Calculated properties

## CsS3 (P-1), (010) surface, 9.1 Å film
LDA results
ionization potential: 4.28 eV

## Ca2Ge3O8 (C2/m), (110) surface, 15.4 Å film
PBEsol results
ionization potential: 6.65 eV

## IrKSe$_2$ (R-3m, No. 166), (11-20) face, 11.6 Å film
HSE06 results
ionization potential: 4.02 eV

## Ca6S5 (C2/m), (010) surface, 6.0 Å film
r2SCAN results
ionization potential: 3.47 eV

## Zn$_4$O$_3$S (I-42m, No. 121), (100) face, 11.9 Å film
HSE12s results
ionization potential: 5.01 eV

## Pt$_3$MnO$_8$, neutral vacant oxygen site (next to 1 Mn and 2 Pt) in a sheet, 36-atom cell
PBEsol results
remark: not the ground state
ionization potential: 6.95 eV

## Pb$_3$SSe$_2$ (C2/c, No. 15), (010) face, 12.8 Å film
HSE06 results
ionization potential: 4.92 eV

## Mg$_2$SrO$_3$ (Immm, No. 71), (010) face, 6.2 Å film
HISS+SOC results
ionization potential: 5.37 eV

## Rb4OBr2 (I4/mmm), (100) surface, 13.5 Å film
PBEsol+D3 results
ionization potential: 1.86 eV

## Sb$_2$STe$_2$ (Pm, No. 6), atomically thin sheet, 1 layer
r²SCAN+rVV10 results
remark: doubtful
ionization potential: 5.48 eV

## AlLiH$_4$ (I4$_1$/a, No. 88), (001) face, 10.4 Å film
rev-vdW-DF2 results
ionization potential: 6.81 eV

## PtSnHfSe$_6$ (R3, No. 146), atomically thin sheet, 3 layers
HISS results
ionization potential: 6.54 eV

## Pb$_2$MgS$_2$Se (P-3m1, No. 164), (10-10) face, 14.0 Å film
HISS results
ionization potential: 5.18 eV

## HfTe5, sheet
HISS results
remark: doubtful
ionization potential: 5.30 eV

## NaRbSe (P4/nmm, No. 129), (100) face, 12.0 Å film
MGGAC results
ionization potential: 4.07 eV

## InSb$_3$STe$_5$ (Cm, No. 8), atomically thin sheet, 2 layers
r²SCAN+D3(BJ) results
remark: doubtful
ionization potential: 5.19 eV

## Cu$_2$GeS$_2$Se (Imm2, No. 44), (010) face, 16.8 Å film
r²SCAN+D3(BJ) results
ionization potential: 4.69 eV

## YFBr$_2$ (Immm, No. 71), atomically thin sheet, 2 layers
r²SCAN+D3(BJ) results
ionization potential: 7.79 eV

## Sn$_2$Pb$_3$S$_2$Te$_3$ (Cm, No. 8), (010) face, 8.7 Å film
TASK results
ionization potential: 4.46 eV

## YNiO3 (Pnma), (100) surface, 8.2 Å film
PBEsol results
remark: doubtful
ionization potential: 5.51 eV

## MgCdHg2Te4 (R3m), (11-20) surface, 9.2 Å film
PBEsol results
ionization potential: 5.19 eV

## GaBiTeO$_6$ (P312, No. 149), (11-20) face, 7.8 Å film
TM results
ionization potential: 6.97 eV

## TiP$_2$O$_6$F$_2$ (P-3m1, No. 164), atomically thin sheet, 1 layer
HSE06+D3 results
ionization potential: 9.08 eV

## Sn$_2$ZnBeAs$_4$ (I-42m, No. 121), (100) face, 14.4 Å film
vdW-DF2 results
ionization potential: 4.62 eV